Simulation summary

antiperovskite Mn3PdN in Pm-3m by DFT-PBE (remark: not the ground state) => net spin moment 1.74 μB/atom
Fe-Co-Pt compound FeCo₂Pt in Pmm2 by DFT-PBEsol => net spin moment 1.56 μB/atom
LaCo₄B (lanthanum cobalt boride) in P6/mmm by DFT-PBE => net spin moment 0.57 μB/atom; vs observed: saturation moment per atom 0.533 μB (CeCo4B type)
CsCeO2 in P4/mmm, +2% uniaxial strain along [001], other dimensions held by DFT (LDA) => net spin moment 0.06 μB/atom
KFeVO₄ (potassium iron vanadium oxide) in Cmcm by PBE+U => net spin moment 0.00 μB/atom
TiBiFe₂O₆ (titanium bismuth iron oxide) in R3 by SCAN => net spin moment 0.01 μB/atom
CuNi₂O₄ (copper nickel oxide) in Fd-3m, +1.6% biaxial strain in the (001) plane by WC => net spin moment 0.11 μB/atom
FePtNi2 in P3m1 by DFT-r2SCAN => net spin moment 1.20 μB/atom
Cr₂NbC₃ (chromium niobium carbide) in P-3m1 by DFT-PBE => net spin moment 0.47 μB/atom
AgMnVF6 in C2 by DFT-r2SCAN => net spin moment 0.33 μB/atom
spinel MnIn₂O₄, +0.75% biaxial strain in the (001) plane by PBE+U => net spin moment 0.00 μB/atom
Mn₃Co₂NiGe₆ (manganese cobalt nickel germanide) in Cmmm by DFT (LDA) => net spin moment 0.33 μB/atom
Ti-Ag compound Ti₃Ag₅ in P4/mmm by DFT-PBEsol => net spin moment 0.20 μB/atom
FeMn₇C₂ (iron manganese carbide) in P4/mmm by DFT-PBEsol (remark: doubtful) => net spin moment 0.14 μB/atom
Cr₂Mn₅SbO₁₂ in C2/m by DFT-r2SCAN => net spin moment 1.30 μB/atom
KLiMnF₄ (potassium lithium manganese fluoride) in P6₃ by DFT-r2SCAN => net spin moment 0.71 μB/atom